When Li on the Al site neighboring a N monovacancy in wurtzite aluminium nitride (charge +2, spin 1/2, about Cs symmetry, nucleus: N with 4 Al at 1.87 to 1.90 Å, 2.91 Å from the atom with the most spin) is calculated with r2SCAN on HSE06 geometries, the ¹⁴N nuclear quadrupole coupling constant is 0.22 MHz and the ∫(ρ↑ − ρ↓) dV over the atom's Voronoi cell is 0.045 electrons.

When C on the B site neighboring C on the B site in zincblende boron nitride (charge +1, spin 1/2, about Cs symmetry, nucleus: N with 1 C at 1.45 Å and 3 B at 1.57 to 1.60 Å, 1.45 Å from the atom with the most spin) is calculated with r2SCAN on HSE06 geometries, the ¹⁴N nuclear quadrupole coupling constant is 2.48 MHz and the ∫(ρ↑ − ρ↓) dV over the atom's Voronoi cell is 0.006 electrons.